Calculated properties

amorphous oxide with a metal composition of In:Ga:Zn = 1:3:6, nearest metal to an H on metal at an O vacancy holding one H (charge +1) | LAK on r2SCAN geometries (remark: such values missed their lab check; a learned potential made the glass; some sites include a lasting rearrangement of the glass) | highest gallium-71 quadrupolar coupling magnitude C_Q across 13 sites where the atom is gallium 27.9 MHz | standard deviation (1σ) of the magnitude of the ⁷¹Ga quadrupolar coupling constant C_Q over 13 sites where that atom is Ga 6.5 MHz
amorphous oxide with a metal composition of In:Ga:Zn = 4:1:1, nearest metal to an H on metal at an O vacancy holding one H (charge +1) | HSE06 on r2SCAN geometries (remark: such values missed their lab check; a learned potential made the glass) | arithmetic mean of the unsigned ⁷¹Ga quadrupole couplings C_Q (eQV_zz/h) at 6 such gallium sites 18.0 MHz | smallest absolute ⁷¹Ga NQCC (C_Q) across 6 sites where that atom is Ga 9.2 MHz | highest gallium-71 quadrupolar coupling magnitude C_Q across 6 sites where the atom is gallium 29.7 MHz | standard deviation (1σ) of the magnitude of the ⁷¹Ga quadrupolar coupling constant C_Q over 6 sites where that atom is Ga 8.6 MHz
amorphous oxide with a metal composition of In:Ga:Zn = 2:1:2, metal with a share of the trapped electrons at an O vacancy (charge 0) | HSE06 on r2SCAN geometries (remark: such values missed their lab check; a learned potential made the glass; some sites may ionize in a larger cell; some sites include a lasting rearrangement of the glass) | highest gallium-71 quadrupolar coupling magnitude C_Q across 16 sites where the atom is gallium 35.5 MHz | standard deviation (1σ) of the magnitude of the ⁷¹Ga quadrupolar coupling constant C_Q over 16 sites where that atom is Ga 6.2 MHz | average absolute ⁷¹Ga C_Q of the 13 Ga sites with 3 O bonds 18.7 MHz
amorphous InGaZnO₄ with a low mass density of 4.75 g cm⁻³, nearest metal to an H on metal at an O vacancy holding two H (charge 0) | DFT (r2SCAN) (remark: such values missed their lab check; a learned potential made the glass; some sites include a lasting rearrangement of the glass) | highest gallium-71 quadrupolar coupling magnitude C_Q across 8 sites where the atom is gallium 37.7 MHz | standard deviation (1σ) of the magnitude of the ⁷¹Ga quadrupolar coupling constant C_Q over 8 sites where that atom is Ga 10.9 MHz
amorphous oxide with a metal composition of In:Ga:Zn = 2:3:1, nearest metal to an H on metal at an O vacancy holding one H (charge +1) | LAK on r2SCAN geometries (remark: such values missed their lab check; a learned potential made the glass; some sites include a lasting rearrangement of the glass) | arithmetic mean of the unsigned ⁷¹Ga quadrupole couplings C_Q (eQV_zz/h) at 20 such gallium sites 18.9 MHz | smallest absolute ⁷¹Ga NQCC (C_Q) across 20 sites where that atom is Ga 2.9 MHz | highest gallium-71 quadrupolar coupling magnitude C_Q across 20 sites where the atom is gallium 29.7 MHz | standard deviation (1σ) of the magnitude of the ⁷¹Ga quadrupolar coupling constant C_Q over 20 sites where that atom is Ga 7.4 MHz | mean magnitude of the ⁷¹Ga quadrupole coupling constant C_Q over the 13 sites bonded to 3 O and 1 H 16.4 MHz | mean magnitude of the ⁷¹Ga quadrupole coupling constant C_Q over the 7 sites bonded to 4 O and 1 H 23.4 MHz
amorphous indium-gallium oxide (1:2 In:Ga), metal with a share of the trapped electrons at an O vacancy (charge 0) | HSE06 on r2SCAN geometries (remark: such values missed their lab check; a learned potential made the glass; some sites may ionize in a larger cell; some sites include a lasting rearrangement of the glass) | arithmetic mean of the unsigned ⁷¹Ga quadrupole couplings C_Q (eQV_zz/h) at 38 such gallium sites 21.3 MHz | smallest absolute ⁷¹Ga NQCC (C_Q) across 38 sites where that atom is Ga 6.6 MHz | highest gallium-71 quadrupolar coupling magnitude C_Q across 38 sites where the atom is gallium 35.9 MHz | standard deviation (1σ) of the magnitude of the ⁷¹Ga quadrupolar coupling constant C_Q over 38 sites where that atom is Ga 7.6 MHz | average absolute ⁷¹Ga C_Q of the 32 Ga sites with 3 O bonds 22.4 MHz | average absolute ⁷¹Ga C_Q of the 6 Ga sites with 4 O bonds 15.2 MHz